Crystal	Space group	System	Theory	Remark	Binding energy to the dislocation (positive if they attract, Fermi level at mid-gap, charge 0 at the core and +1 in the bulk) [eV]
hexagonal SiC (silicon carbide)	P6_3mc	W substituting for Si at the Si core of an intrinsic (vacancy-type) Frank partial, 4H polytype, b = 1/4[0001], line direction ⟨11-20⟩, fault plane (0001), lowest-energy core found, one defect every 12.3 Å along the line	dielectric-dependent r²SCAN hybrid on r²SCAN geometries	the same calculation in r2SCAN missed its lab check in Si	1.74